Simulation summary

Crystal  Symmetry  System  Method  Remark  Result
Ca2Au3InGa4  P-4m2  -  PET-OMat-S (machine-learned potential)  -  elastic constant C44 19.15 GPa; Poisson's ratio (Hill average) 0.388
CsVSSe2  P-1  -  LDA  -  calculated band gap 0.0 eV
RhCo2Pt  I-4m2  (1 0 0) surface, 3.7 Å film  optB88-vdW  doubtful: it includes the strain energy of another functional's geometry  surface energy 2.5 J/m²
Re2SeTe3  P-1  neutral Re-on-Se antisite, 36-atom cell, from the pure elements  PET-OMat-S (machine-learned potential)  doubtful: it includes the strain energy of another functional's geometry  defect formation energy 5.2 eV
HfNb2Se6  -  Ta_Nb in a sheet, 1 in 6  r2SCAN+SOC  doubtful: the cells may differ in a second way, such as a distortion that only some of them made, so their differences needn't come from the stated change  density of states within about 0.4 eV of the Fermi level 0.297 states/eV per atom
Na2ZnPH  P21/m  (1 0 0) surface, 17.9 Å film  r2SCAN+rVV10  -  calculated band gap 1.3 eV
Mg8Ag8Zn15Ga  I-4m2  -  LDA  -  density of states within about 0.4 eV of the Fermi level 0.279 states/eV per atom
CuAlSTe  I212121  N_S, 1 in 8  SOGGA11  doubtful: it includes the strain energy of another functional's geometry  substitution energy 1.4 eV
BiSbIn2O6  R3  -  LDA  -  hole mass (harmonic mean over directions) 2.479 m_e
Hf2Ti2VN5  R-3m  neutral Hf_Ti, 40-atom cell  PBEsol  -  density of states within about 0.4 eV of the Fermi level 0.417 states/eV per atom
Co3Ga2Ge  Cmmm  Si substituting for Ge, 1 in 4  PBEsol+DMFT  -  largest lasting moment of a d shell in the paramagnet 0.310 μB; largest instantaneous moment of a d shell 1.371 μB
Pd2ZnIn  Fm-3m  -  r2SCAN-L  -  density of states within about 0.2 eV of the Fermi level 0.363 states/eV per atom; mean Fermi velocity 9.845 10⁵ m/s
CaZnIn5  P4/mmm  Y_Ca, 1 in 4  r2SCAN  -  substitution energy -0.3 eV
Sr2CaIr  Pnma  -  vdW-DF3-opt1  -  density of states within about 0.4 eV of the Fermi level 0.548 states/eV per atom
GdCuAl4Ge2  C2/m  -  HSE06  -  calculated band gap 0.0 eV
RbPtO6I  P312  -  HSE06  -  volume 17 Å³ per atom
B8 aluminum phosphide  -  Ag_Al, 1 in 24  r2SCAN  -  lattice constant a 3.606 Å; lattice constant c 5.723 Å; mean distance from the doped site to its 6 nearest neighbours 2.613 Å; change in volume per atom 0.722 %
Fe6CrMo2Mn3  Immm  -  PBEsol+DMFT  -  largest lasting moment of a d shell in the paramagnet 2.979 μB; largest instantaneous moment of a d shell 3.283 μB
Mg3Sc9O2  P-3m1  Zn_Mg (site 1 of 2), 1 in 6  r2SCAN  -  substitution energy -0.7 eV
K2TeBr4I2  C2/m  -  r2SCAN  -  lattice constant a 13.57 Å; lattice constant b 7.708 Å; lattice constant c 7.945 Å
LaY5PSb5  Cm  -  HSE06  doubtful: it includes the strain energy of another functional's geometry  energy of formation -1.5 eV per atom
Mg4PdAu2  R-3m  (0001) surface, 7.3 Å film  HSEsol  -  calculated band gap 0.0 eV
Rb2PuCl6  P-3m1  (10-10) surface, 18.8 Å film  PBEsol+U  -  net moment 0.4 μB per atom
Co2Pd7Ni5  P3m1  Mn_Ni (site 4 of 5), 20% Mn  PBEsol  -  density of states within about 0.4 eV of the Fermi level 1.352 states/eV per atom; spin polarisation near the Fermi level -49.77 %; net spin moment of the cell 12.35 μB; largest spin moment on one atom 3.335 μB